Simulation summary

| Formula | System | Theory | Remark | Al-F distance at the transition state (a bond that the reaction forms) [Å] | Scissile F–H bond length in the transition structure [Å] | ν_imag(TS) (lower bound) [cm-1] |
|---|---|---|---|---|---|---|
| amorphous Al2O3 with an areal fluorine density of 7.2 atoms/nm² | etch step *AlF + HF(g) → *AlF-F + H (on 1 O) (HF splitting its H-F bond), at a site with one Al that starts bonded to F at 1.78, O at 1.80, O at 1.88, O at 1.88 and O at 1.88 Å, 1.11 nm² cell | r2SCAN+rVV10 | one patch of a glass that a learned potential made; one site of one small amorphous model; the surface is metastable, as it has a lower form | 1.90 | 1.06 | 322 |